DFT results

[DFT (PBEsol)] Cu at the Σ5 (210)[001] symmetric tilt grain boundary of Al (fcc), boundary loaded with 1.12 solute atoms per nm² (remark: the same calculation in r2SCAN missed its lab check): segregation energy at the most favorable segregation site, referenced to the lowest-energy bulk Al site (negative means segregation is favorable) = -0.61 eV